Calculated properties

| Crystal | Symmetry | Case | Theory | Result |
|---|---|---|---|---|
| ordered TiSi0.5Ge0.5 | Cmmm | - | r²SCAN | atomic volume 15 Å3/atom |
| BaCaN12 | Pm | - | HSEsol+SOC | m_e* 1.44 m_0 |
| Pr2Zn2Al4SiGe | Amm2 | - | PBEsol+SOC | magnetization M 0.5 μB per atom |
| KZn2BO3Cl2 | R32 | biaxial ε_∥ = +1.5%, (0001) plane | LDA | energy relative to the unstrained structure 3.199 meV/atom; average in-plane stress (tensile positive) 1.749 GPa |
| ZrPd2Ag | I4/mmm | - | PBEsol | ρ(300 K) 10 micro-ohm cm |
| SrMgAg2Si2 (strontium magnesium silver silicide) | C2/m | - | PBEsol | average DOS within approximately ±0.4 eV of the Fermi level 0.399 states/eV per atom |
| SrCaPtAu | F-43m | - | PBEsol | C44 23.48 GPa; Drude plasma energy ħω_p averaged over directions 5.600 eV; orientation-averaged ρλ product 12.57 10⁻¹⁶ Ω m²; Poisson's ratio (Voigt–Reuss–Hill average) 0.330; longitudinal sound velocity v_l (polycrystalline) 3.133 km/s; polycrystalline shear wave velocity 1.578 km/s |
| Sc4PdAu3Ag4 intermetallic | Imm2 | - | SevenNet-l3i5 (machine-learned potential) | bulk modulus 102 GPa |